DFT results

## ScYRb2Se2S2 (P2/m, No. 10)
GGA-PBEsol results
mean atomic volume: 26.6 A^3/atom

## GaZr2C (R3m, No. 160)
PET-MAD-S 1.6 (machine-learned potential) results
mean atomic volume: 17.0 A^3/atom

## scandium(III) selenide (Sc2Se3) (R-3c, No. 167)
GGA-PBEsol results
mean atomic volume: 23.6 A^3/atom

## HgNaKTe2 (I-4m2, No. 119)
r²SCAN results
mean atomic volume: 33.6 A^3/atom

## AlZr2O (P63/mmc, No. 194)
GGA-PBEsol results
mean atomic volume: 15.7 A^3/atom

## Ga5P2Sb3 (I-4m2, No. 119)
PET-OMat-S+D3(BJ) (machine-learned potential) results
mean atomic volume: 25.1 A^3/atom

## trirutile-type Bi2MgO6, biaxial ε_∥ = -1%, (001) plane
r2SCAN+SOC results
mean atomic volume: 12.6 A^3/atom

## AgCuAl6 (Fm-3m)
PET-OMAD-S (machine-learned potential) results
mean atomic volume: 15.4 A^3/atom